DFT results

| formula | case | theory | remark | E_vac − E_CBM [eV] |
|---|---|---|---|---|
| HfZrP2I2 | two-dimensional structure | PBE | doubtful | 3.54 |
| HfSSe | two-dimensional structure | r²SCAN+rVV10 | doubtful | 5.02 |
| Bi2Te2Se | two-dimensional structure | r²SCAN+D3(BJ) | - | 4.47 |
| MoSSe | two-dimensional structure | PBE0@PBE | doubtful | 3.62 |
| GeAsSe | two-dimensional structure, +1% in-plane uniaxial strain perpendicular to the shortest lattice vector | PBE | - | 3.91 |
| MgBr2 | two-dimensional structure | r2SCAN | - | 2.00 |
| WTe2 | sheet | HSEsol | - | 3.40 |
| Hf2TiSe6 | two-dimensional structure | r2SCAN | - | 5.33 |
| HgCl2 | two-dimensional structure | PBE | - | 5.29 |
| Sc2Sb2S3Te3 | sheet | HSEsol | doubtful | 4.09 |
| SnS2 | two-dimensional structure | PBEsol | - | 5.20 |
| AgBiCl4 | two-dimensional structure, keeping the NaBiCl4 lattice | PBE | - | 4.55 |